When the (112̄1) facet of FeCo₃Ni₂ [P6̄2m, No. 189] is calculated with r²SCAN, the surface energy is 2.42 J/m2.
We ran r²SCAN on the (311) facet of FeIr₂Be [Fm3̄m, No. 225] and found that its surface energy is 2.98 J/m2.
When the (010) facet of silver metasilicate (Ag₂SiO₃) [P2₁2₁2₁, No. 19] is calculated with r²SCAN, the surface energy is 0.81 J/m2.
We ran r²SCAN on the (111) facet of titanium dioxide (TiO₂) [C2, No. 5] and found that its surface energy is 0.77 J/m2. Measurements on TiO2 (rutile, P42/mnm) find a mean surface energy of 2.2 J/m² (anhydrous surface).
We ran r²SCAN on the (12-31) surface of Fe6SiP2 [P-6] and found that its surface energy is 1.53 J/m2.
When the (210) facet of GeV₂S₄ [Fd3̄m, No. 227] is calculated with r²SCAN, the surface energy is 0.70 J/m2.
We ran r²SCAN on the (101) facet of V₂Fe₄BeSi [P4/mmm, No. 123] (non-spin-polarized) and found that its surface energy is 3.82 J/m2.
We ran r²SCAN on the (331) facet of Heusler Co₂MnGe and found that its surface energy is 2.27 J/m2.
We ran GGA-PBEsol on the (112̄0) facet of Co₂Pd₃CuZn₆ [P3̄m1, No. 164] and found that its surface energy is 1.53 J/m2.
We ran r²SCAN on the (001) facet of Ni₂Pd₇Sb [P4/nmm, No. 129] and found that its surface energy is 1.30 J/m2.
We ran r²SCAN on the (110) facet of MnNiGe [F4̄3m, No. 216] and found that its surface energy is 1.50 J/m2.
We ran r²SCAN on the (100) facet of Fe₃InO₆ [Pc, No. 7] and found that its surface energy is 1.20 J/m2.
We ran r²SCAN on the (111) surface of B2 FeRh [Pm-3m] and found that its surface energy is 2.40 J/m2.
When the (01-12) surface of Cs2HgP [R-3m] is calculated with r2SCAN+rVV10, the surface energy is 0.27 J/m2.
We ran r²SCAN on the (100) facet of orthorhombic dimanganese boride and found that its surface energy is 2.63 J/m2.
When the (101) facet of Sb₂Se₂S [Pnma, No. 62] is calculated with r2SCAN+rVV10, the surface energy is 0.26 J/m2.
We ran r2SCAN+rVV10 on the (001) facet of ordered CdTe₀.₂₅Se₀.₂₅S₀.₅ [I4̄2m, No. 121] and found that its surface energy is 0.59 J/m2.
We ran r²SCAN on the (221̄) facet of niobium oxyphosphate (NbO(PO₄)) [Cc, No. 9] (remark: may be polar) and found that its surface energy is 1.21 J/m2.
When the (101) facet of Cs₂ScInSn₃ [Pnma, No. 62] is calculated with r²SCAN, the surface energy is 0.08 J/m2.
When the (110) facet of KSrTiRuO₆ [Pmmm, No. 47] is calculated with r²SCAN (remark: may be polar), the surface energy is 1.06 J/m2.
When the (100) surface of Mg4CoNi [F-43m] is calculated with r²SCAN, the surface energy is 1.11 J/m2.
When the (210) surface of beta-FeB [Pnma] is calculated with r²SCAN, the surface energy is 2.16 J/m2.
When the (110) facet of Nb₂V₁₀Au₃Hg [Pmmm, No. 47] is calculated with GGA-PBEsol, the surface energy is 2.46 J/m2.
When the (0001) facet of Sc₂Pd₃PtGa₂ [P3m1, No. 156] is calculated with r²SCAN, the surface energy is 1.31 J/m2.